First-principles data

## (101)-oriented α-cristobalite SiO2 with a single-silanol surface concentration of 4.9 × 10¹⁴ cm⁻², C atom (in a molecule with no bond to the surface; bonded to 3 H and C; one of 4 alike) of intact adsorbed Ni(acac)2, adsorption density 0.61 nm⁻²
PBEsol ΔSCF on r2SCAN+rVV10 geometries results
remark: not checked against measurements
core-level C 1s binding-energy shift (relative to C bonded to 3 H and C in gaseous Ni(acac)2): 0.21 eV

## (001) facet of monoclinic-phase HfO2, fluorinated to 7.6 bridging F per nm², C atom (bonded to 3 H and Si; one of 5 alike) of intact adsorbed SiMe3(NHSiMe3), adsorption density 0.95 nm⁻²
r2SCAN ΔSCF on r2SCAN+rVV10 geometries results
remark: not checked against measurements; one of several forms of this termination; the surface is metastable, as it has a lower form
core-level C 1s binding-energy shift (relative to C bonded to 3 H and Si in gaseous SiMe3(NHSiMe3)): 0.12 eV
initial-state part of the C 1s shift (relative to C bonded to 3 H and Si in gaseous SiMe3(NHSiMe3)): 0.87 eV
final-state (screening) part of the C 1s shift (relative to C bonded to 3 H and Si in gaseous SiMe3(NHSiMe3)): -0.75 eV